At the GGA-PBEsol level, the (0 1 0) face of Au<sub>2</sub>O<sub>3</sub> [Fdd2] (6.4 Å film) shows a mean distance to the nearest neighbour of 1.984 Å, a distance between the film's outermost nuclei of 5.222 Å and a shortest distance between two atoms of 1.966 Å.
According to GGA-PBEsol, the (1 0 1) face of TlSe-type InTlTe<sub>2</sub> [I4/mcm] (8.1 Å film) (remark: doubtful: the cells may differ in a second way, such as a distortion that only some of them made, so their differences needn't come from the stated change) has a mean distance to the nearest neighbour of 2.851 Å, a distance between the film's outermost nuclei of 8.165 Å and a shortest distance between two atoms of 2.656 Å.
At the GGA-PBEsol level, the (101) surface of SrCaF4 [P4/mmm] (12.9 Å film) shows a mean distance to the nearest neighbour of 2.380 Å, a distance between the film's outermost nuclei of 11.29 Å and a shortest distance between two atoms of 2.332 Å.
At the GGA-PBEsol level, the (1 0 0) face of TaAsP [C2/m] (8.0 Å film) shows a mean distance to the nearest neighbour of 2.508 Å, a distance between the film's outermost nuclei of 7.001 Å and a shortest distance between two atoms of 2.357 Å.
According to rev-vdW-DF2, a sheet of Ge4SSeTe2 [Pm] (1 layer) has a mean distance to the nearest neighbour of 2.579 Å, a height between the outermost atoms of 8.406 Å, a lattice constant a of 4.030 Å and a lattice constant b of 4.420 Å.
According to GGA-PBE, the (1 1 1) face of AuIn<sub>2</sub> [Fm-3m] (7.7 Å film) has a mean distance to the nearest neighbour of 2.899 Å, a distance between the film's outermost nuclei of 5.895 Å and a shortest distance between two atoms of 2.891 Å.
According to GGA-PBEsol, the (1 0 0) face of rutile GeO<sub>2</sub> [P4<sub>2</sub>/mnm] (17.7 Å film) has a mean distance to the nearest neighbour of 1.869 Å, a distance between the film's outermost nuclei of 17.46 Å and a shortest distance between two atoms of 1.822 Å.
At the GGA-PBEsol level, the (1 0 0) face of PdNi<sub>4</sub> [C2/m] (3.6 Å film) shows a mean distance to the nearest neighbour of 2.398 Å, a distance between the film's outermost nuclei of 2.557 Å and a shortest distance between two atoms of 2.367 Å.